Computed values

crystal, symmetry, system, observed, method, result
NpPa3N7, #63, -, -, r²SCAN shifted to the HSE06 gap, theoretical absorption onset energy minus bandgap 0.17 eV; photon energy at which the direct absorption coefficient reaches 10 μm⁻¹ 2.88 eV; absorption coefficient at 589 nm from direct transitions 0.00 per μm; ideal solar cell efficiency for a 0.5 μm thick absorber with direct absorption only 14.0 %
SnCe2S5, #55, 119Sn Mössbauer parameters, -, r2SCAN, ΔEQ(Sn) -0.28 mm/s
Ca3P4, #43, -, -, r2SCAN, "c-axis hole mass mh,c 1.3 mₑ; b-axis hole effective mass 2.4 mₑ; mh* (∥ a) 2.5 mₑ"
Rh2SrGe2, #139, -, -, r2SCAN, electric field gradient Vzz at Ge 5.73 ×10²¹ V/m²; asymmetry parameter of the electric field gradient at Ge 0.00; magnitude of CQ(Ge) 27.2 MHz; highest pure quadrupole resonance frequency of germanium 4.53 MHz
PdNi2Se6, #12, -, -, r²SCAN+rVV10, electric field gradient Vzz at Ni 0.70 ×10²¹ V/m²; asymmetry parameter of the electric field gradient at Ni 0.51; magnitude of CQ(Ni) 2.76 MHz; highest pure quadrupole resonance frequency of nickel 1.44 MHz
SnTe, #62, -, "SnTe (cubic, Fm-3m): hole mass = 0.09 m_e (second valence band)", r²SCAN+rVV10, CB effective mass mn* within the layers 1.2 mₑ; electron effective mass for density of states calculations 0.68 mₑ; conduction-band effective DOS at 300 K 1.4e+19 cm^-3; ΔE to next CB 1.36 eV; hole effective mass mp* 0.25 mₑ; in-plane hole effective mass 0.18 mₑ
RuNiCa, #74, -, -, r2SCAN, Bader partial charge averaged over Ca sites 1.29 e; Bader partial charge averaged over Ni sites -0.49 e; Bader partial charge averaged over Ru sites -0.80 e
ZnBiF6, #148, -, -, r2SCAN, electric field gradient Vzz at Bi -1.93 ×10²¹ V/m²; asymmetry parameter of the electric field gradient at Bi 0.00; magnitude of CQ(Bi) 19.7 MHz; highest pure quadrupole resonance frequency of bismuth 3.28 MHz; electric field gradient Vzz at Zn -0.60 ×10²¹ V/m²; asymmetry parameter of the electric field gradient at Zn 0.00